| Formula | Symmetry | System | Theory | Remark | Result |
|---|---|---|---|---|---|
| scandium(III) sulfide | Fddd | scandium-site ruthenium (site 2 of 2), 1 in 16 | PBEsol+DMFT | - | largest long-lived d-shell local moment in the paramagnetic state 0.830 Bohr magnetons; largest instantaneous d-electron local moment 1.508 Bohr magnetons |
| Z-phase TaCrN | P4/nmm | (100) surface, 12.0 Å film | PBEsol+DMFT | - | largest long-lived d-shell local moment in the paramagnetic state 1.049 Bohr magnetons; largest instantaneous d-electron local moment 2.301 Bohr magnetons; quasiparticle mass enhancement factor m*/mb 1.446 |
| RhCo | P-3m1 | - | PBEsol+DMFT | - | largest long-lived d-shell local moment in the paramagnetic state 0.871 Bohr magnetons; largest instantaneous d-electron local moment 1.671 Bohr magnetons; quasiparticle mass enhancement factor m*/mb 2.031 |
| MnIr3Al2 | P4/mmm | neutral Al vacancy, 24-atom cell | PBEsol+DMFT | - | largest long-lived d-shell local moment in the paramagnetic state 3.794 Bohr magnetons; largest instantaneous d-electron local moment 3.933 Bohr magnetons |
| La3VAlS7 | P6_3 | neutral aluminum-on-lanthanum antisite, 24-atom cell | PBEsol+DMFT | not the ground state | largest long-lived d-shell local moment in the paramagnetic state 2.873 Bohr magnetons; largest instantaneous d-electron local moment 3.049 Bohr magnetons |
| Mn3SnGe2 | P6/mmm | tin-site aluminum, 1 in 6 | PBEsol+DMFT | - | largest long-lived d-shell local moment in the paramagnetic state 2.190 Bohr magnetons; largest instantaneous d-electron local moment 2.755 Bohr magnetons |
| Rh2InP | Pmmn | - | PBEsol+DMFT | - | largest long-lived d-shell local moment in the paramagnetic state 0.000 Bohr magnetons; largest instantaneous d-electron local moment 1.178 Bohr magnetons; quasiparticle mass enhancement factor m*/mb 1.060 |
| CaFeC | - | (100) surface slab, about 12 Å thick (on the ordered crystal's own axes), with Y for the outermost Ca | PBEsol+DMFT | - | largest long-lived d-shell local moment in the paramagnetic state 0.296 Bohr magnetons; largest instantaneous d-electron local moment 1.771 Bohr magnetons; quasiparticle mass enhancement factor m*/mb 1.182 |
| tau-manganese aluminum | - | aluminum-site niobium, 6.25% Nb | PBEsol+DMFT | - | largest long-lived d-shell local moment in the paramagnetic state 2.511 Bohr magnetons; largest instantaneous d-electron local moment 2.929 Bohr magnetons |
| PdNiP(100) | P4/nmm | 14.3 Å film | PBEsol+DMFT | - | largest long-lived d-shell local moment in the paramagnetic state 0.056 Bohr magnetons; largest instantaneous d-electron local moment 1.004 Bohr magnetons; quasiparticle mass enhancement factor m*/mb 1.149 |
| Y10FeNiTe8 | P4/m | - | PBEsol+DMFT | - | largest long-lived d-shell local moment in the paramagnetic state 0.337 Bohr magnetons; largest instantaneous d-electron local moment 1.730 Bohr magnetons; quasiparticle mass enhancement factor m*/mb 1.041 |
| lead(II,IV) oxide | Pbam | lead-site copper (site 2 of 2), 1 in 12 | PBEsol+DMFT | - | largest long-lived d-shell local moment in the paramagnetic state 0.844 Bohr magnetons; largest instantaneous d-electron local moment 0.940 Bohr magnetons |